{"compound": "rhombohedral CoMoF6", "space_group": "R-3", "method": "r2SCAN", "remark": "not the ground state; doubtful: the run may have ended in a false, metastable or unconverged electronic or spin state", "lowest optical phonon at the zone centre (negative if imaginary) [cm⁻¹]": -45.25}
{"compound": "trigonal LiTiTe2", "space_group": "P-3m1", "method": "MACE-MPA-0 (machine-learned potential)", "remark": "without LO-TO splitting", "top optical phonon [cm-1]": 284}
{"compound": "open-framework Si (Si24)", "space_group": "Cmcm", "system": "+0.8% uniaxial strain along [010]", "experimental value": "unstrained Si (Fd-3m): highest zone-centre phonon 520 cm⁻¹ (Raman scattering)", "method": "PBEsol", "remark": "without LO-TO splitting", "top optical phonon [cm-1]": 523}
{"compound": "monoclinic In3AsS2Se4", "space_group": "Cm", "system": "in the unit cell of Sb3AsS2Se4", "method": "rVV10", "lowest optical phonon at the zone centre (negative if imaginary) [cm⁻¹]": -89.85}
{"compound": "orthorhombic TaVPt6", "space_group": "Cmmm", "system": "+2.4% isotropic strain within the (001) plane", "method": "r2SCAN", "density of states within about 0.2 eV of the Fermi level [states/eV per atom]": 0.584, "spin polarisation near the Fermi level [%]": 30.26, "largest spin moment on one atom [μB]": 1.600, "energy relative to the unstrained cell [meV/atom]": 26.66, "mean in-plane stress, positive in tension [GPa]": 11.20}
{"compound": "tetragonal AlTlBi2", "space_group": "I-42d", "method": "PET-MAD-S 1.6 (machine-learned potential)", "lowest optical phonon at the zone centre (negative if imaginary) [cm⁻¹]": 24.08}
{"compound": "monoclinic SbScSeSTe", "space_group": "Cm", "method": "PBE0", "remark": "doubtful: it includes the strain energy of another functional's geometry", "energy of mixing from SbScSe2Te and SbScS2Te in the Cm structure [meV/atom]": 11.51}
{"compound": "CoAsO4", "space_group": "C2/m", "system": "at 6 GPa", "method": "GW (G0W0 from r2SCAN)", "computed band gap [eV]": 3.10}
{"compound": "PtCo3Si4", "space_group": "R3", "method": "TASK", "density of states within about 0.2 eV of the Fermi level [states/eV per atom]": 0.401}
{"compound": "cubic CaAgRhH6", "space_group": "F-43m", "system": "+1.5% axial strain in the [001] direction", "method": "vdW-DF2", "computed band gap [eV]": 2.53}
{"compound": "rhombohedral Sc4Ir2Pt", "space_group": "R-3m", "method": "HSE06", "computed band gap [eV]": 0.00}
{"compound": "tetragonal ordered Mg0.5Hg0.5SnP2", "space_group": "I-4", "system": "+0.8% axial strain in the [001] direction", "method": "MACE-MPA-0 (machine-learned potential)", "lowest optical phonon at the zone centre (negative if imaginary) [cm⁻¹]": 39.33}